First-principles data

compound  symmetry  system  method  result
MnVO3  Cmcm  -  r2SCAN+U  V/N 15 Å³/atom
MnGaSi  Pmma  -  DFT-r2SCAN  V/N 14 Å³/atom
Na3HfRuO6  R-3c  -  DFT-r2SCAN  largest local moment 1.53 μ_B; saturation magnetisation μ_0M_s 0.00 T; energy gain of the FM state over the most stable alternative spin configuration -26 meV per magnetic atom
Mo1 S6 V2  R-3m  -  r2SCAN+rVV10  V/N 18 Å³/atom
Ga1 Si3 Th2  Imm2  -  DFT-r2SCAN  compression modulus 107 GPa
MgAgBi  Pnma  (101) surface  r2SCAN+rVV10  surface energy γ 0.6 J m⁻²
Cd1 Hg1 Se1 Te1  Pmm2  -  r2SCAN+rVV10  calculated band-gap energy 0.1 eV
Cu2OsRe3S8  I-42m  -  DFT-r2SCAN  net magnetic moment μ 0.0 Bohr magnetons per atom
Co3Pt  P4/mmm  -  r2SCAN+DMFT at 600 K with a fixed double counting  DMFT magnetic-ion character of the band-edge states (lesser of the two edge values, 0 if there is no gap or a broad band defines it) 0.00 %
Ba1 Ge1 Li2  Pmmn  -  DFT-r2SCAN  net magnetic moment μ 0.0 Bohr magnetons per atom
Cu2 Ni3 W1  P2_1/m  -  DFT-r2SCAN  theoretical density 11.66 g cm⁻³; E_hull (compound itself excluded from the hull) 18 meV atom⁻¹; E_coh per atom 4.98 eV per atom; DOS at the Fermi level 0.54 per eV per atom
Cu1 P2 Pd1 V1  P2_1/m  -  r2SCAN+rVV10  heat of formation -0.5 eV per atom